{"compound": "4H-SiC", "space_group": "P63mc", "system": "Au on Si's site, 4H polytype, charge -1, spin 1, on the hexagonal site of Si, about Cs symmetry, nucleus: Si with 4 C at 1.83 to 1.89 Å, 3.16 Å from the atom with the most spin, mean of 2 alike", "method": "PBEsol on HSE06 geometries", "remark": "the ground state is unsure; the isotropic part lacks core polarization", "Fermi-contact hyperfine coupling a for silicon-29 [MHz]": 6.35, "anisotropic ²⁹Si hyperfine constant b (A∥ = a + 2b) [MHz]": 0.14}
{"compound": "diamond cubic Si", "space_group": "Fd-3m", "system": "Pt on Si's site next to Zn on Si's site, charge -1, spin 1/2, about Cs symmetry, nucleus: Si with 1 Pt at 2.32 Å and 3 Si at 2.35 to 2.39 Å, 2.32 Å from the atom with the most spin, mean of 2 alike", "method": "DD-PBE0 on HSE06 geometries", "remark": "sensitive to the k-mesh; rough, as it's sensitive to the k-mesh; the isotropic part lacks core polarization", "Fermi-contact hyperfine coupling a for silicon-29 [MHz]": -21.1, "anisotropic ²⁹Si hyperfine constant b (A∥ = a + 2b) [MHz]": -4.98}
{"compound": "beta-silicon nitride", "system": "Si-site Hf next to Si-site Hf (Hf_Si–Hf_Si), charge -1, spin 1/2, about C1 symmetry, nucleus: Si with 4 N at 1.68 to 1.74 Å, 3.24 Å from the atom with the most spin", "method": "r²SCAN on HSE06 geometries", "remark": "the isotropic part lacks core polarization", "Fermi-contact hyperfine coupling a for silicon-29 [MHz]": -6.93, "anisotropic ²⁹Si hyperfine constant b (A∥ = a + 2b) [MHz]": -0.57}
{"compound": "alpha-quartz silica", "space_group": "No. 154", "system": "Si-site Cd (Cd_Si), charge +1, spin 3/2, about C1 symmetry, nucleus: Si with 4 O at 1.59 to 1.67 Å, 4.01 Å from the atom with the most spin", "method": "HSE06 hybrid DFT", "remark": "a lower, rearranged state exists; the isotropic part lacks core polarization", "Fermi-contact hyperfine coupling a for silicon-29 [MHz]": 12.5, "anisotropic ²⁹Si hyperfine constant b (A∥ = a + 2b) [MHz]": -0.37}